Compound & Symmetry & System & Theory & Remark & Principal ⁶¹Ni hyperfine value (smallest in size) [MHz] & Principal ⁶¹Ni hyperfine value (middle in size) [MHz] & Principal ⁶¹Ni hyperfine value (largest in size) [MHz] & Core-polarization part of the isotropic ⁶¹Ni hyperfine coupling [MHz] \\
\hline
Si2N2O & Cmc21 & Ni on Si's site, charge -1, spin 3/2, about C1 symmetry, nucleus: Ni with 1 O at 1.78 Å and 3 N at 1.87 to 1.88 Å, part of the defect and with the most spin & HSE06 hybrid DFT & transition-metal guests' couplings missed their lab check; much of the isotropic part may be the PAW potential's error; the orbital term is left out, and may be large & 41.9 & 66.4 & 75.2 & 63.7 \\